(11-1)-oriented IrVO5 surface in C2/c, outermost layer O, subsurface 2 O and, on the other side, outermost layer O, subsurface Ir
functional: DFT-r2SCAN
average surface formation energy: 0.77 J/m²
mean surface stress (f_xx + f_yy)/2 (tension positive): -0.3 N/m

BaTe4O9 in C2/c, interstitial H
functional: DFT-HSE06
E(+/-) - E_VBM: 2.67 eV
E_CBM - E(+/-): 1.63 eV

CdZnSe2 in I-42d, (110) surface, ending in Se over CdZn, from the bulk band edges
functional: r2SCAN+rVV10
EA: 4.60 eV

(010)-oriented AgHg2BS4 surface in Pmn2_1, outermost layer 2 S, subsurface 2 Hg, from the bulk band edges
functional: DFT-HSE06
EA: 4.74 eV

BaAl4S7 in Pmn2_1, H interstitial (H_i), growth conditions most conducive to defect formation
functional: r2SCAN with HSE06 band edges
charge-state +1 formation energy (E_F at the VB maximum): -0.66 eV
charge-state -1 formation energy (E_F at the VB maximum): 4.05 eV

Sr3Se2S in P-3m1, (10-11) surface, ending in half a plane of Sr over Se, Sr and S, from the bulk band edges
functional: DFT-HSE06
EA: 1.56 eV

alpha-SnO in P4/nmm, (102) surface, ending in SnO over SnO
functional: r2SCAN+rVV10
surface energy γ: 0.51 J/m²

wurtzite gallium(III) nitride in P6_3mc, Cd–C defect pair (Cd_Ga–C_N)
functional: DFT-r2SCAN
remark: C_N–Cd_Ga(+4) may not be converged
metastable E(4+/3+) - E_VBM: 0.71 eV

(10-11)-oriented Rh3In2S2 shandite surface, outermost layer a half-occupied layer of RhIn, subsurface S
functional: DFT-r2SCAN
work function φ: 4.47 eV

rutile titania, H–vacancy defect pair (H_i–V_O)
functional: DFT-HSE06
remark: sensitive to the host's soft mode; v_O–H_i(+3) may not be converged
binding energy E_b (> 0 is attractive) for Fermi level at the host's own trapped hole's level: -0.04 eV
binding energy E_b (> 0 is attractive) for Fermi energy at mid-gap: -0.04 eV

ordered Ge0.5Si0.5S2 in I-4, H interstitial (H_i), growth conditions most conducive to defect formation
functional: r2SCAN with HSE06 band edges
remark: further charges may be stable
charge-state +1 formation energy (E_F at the VB maximum): -0.50 eV
charge-state -1 formation energy (E_F at the VB maximum): 4.31 eV

(210)-oriented FeB-type YPt surface in Pnma, outermost layer Pt, subsurface Y
functional: DFT-r2SCAN
scalar surface stress ½ Tr f (positive if tensile): 1.1 N/m